| Formula | Space group | System | Functional | Result | experimental value |
|---|---|---|---|---|---|
| CuScSe2 | P3m1 | - | HSE06 hybrid DFT | formation energy -1.32 eV per atom | - |
| chalcopyrite FeCuS$_2$ | - | - | r2SCAN meta-GGA | largest atomic moment 3.36 μB; magnetisation 0.00 T; lead of parallel spins over the best other order -392 meV per magnetic atom | ordered moment 3.8 μB (chalcopyrite, for Fe) |
| MoCuO$_4$ | C2/m | - | r²SCAN+U | magnetic moment 0.00 μB per atom | - |
| Mg(C2H3O2)2·2H2O | C2/c | - | r²SCAN+rVV10 | formation energy -1.00 eV per atom | - |
| BiPt$_2$Sc$_2$Sb | P$\bar{4}$m2 | temperature: 300, grain: 50 | Boltzmann equation in PET-MAD, on a structure that the potential relaxed and DFT didn't | mean lattice thermal conductivity in grains of 50 nm at 300 K by the Boltzmann equation in a learned potential 3.54 W/(m K) | - |
| Ac$_2$O$_3$ | Cmcm | - | r2SCAN meta-GGA | formation energy -3.59 eV per atom | - |
| LuB3O6 | Ibam | - | r2SCAN meta-GGA | volume 9.5 Å³ per atom | - |
| V$_3$Bi$_2$K$_3$O$_{12}$ | C2/c | - | DD-r²SCANH with spin-orbit coupling | calculated band gap 4.87 eV | - |
| BeIr | Pm$\bar{3}$m | - | r2SCAN meta-GGA | spin polarisation of the current, negative for the minority spin 0.00 %; lowest plasma frequency of any direction 10.07 eV; highest plasma frequency of any direction 10.07 eV; resistivity times mean free path 4.8 10⁻¹⁶ Ω m²; resistivity times mean free path, along the best axis 4.8 10⁻¹⁶ Ω m²; resistivity times mean free path, along the worst axis 4.8 10⁻¹⁶ Ω m² | - |
| (0001)-oriented GaInS$_2$ surface | P6$_3$mc | - | r²SCAN+rVV10 | surface energy 0.13 J/m² | - |
| BiGd$_2$O$_2$ | I4/mmm | - | Meep, on r²SCAN | wire-grid extinction ratio at 365 nm 14.7 dB; wire-grid transmittance at 365 nm 73 % | - |
| SnC2NH8I2Br | P1 | - | optB86b-vdW | density 3.37 g/cm³; energy above competing phases 42 meV/atom | - |
| Hf3Ta7C6 | Pm | - | r2SCAN meta-GGA | bulk modulus 249 GPa | - |
| InCTe | P$\bar{6}$m2 | - | HSE06 hybrid DFT | calculated least direct gap 0.10 eV | - |
| NbTaBaNaO$_5$N | P4mm | - | r²SCAN+rVV10 | shear modulus 75 GPa; Young's modulus 193 GPa | - |
| AlGaF$_6$ | C2/m | - | r2SCAN meta-GGA | lattice thermal conductivity in its best direction at 300 K by the Boltzmann equation in r2SCAN 7.24 W/(m K) | - |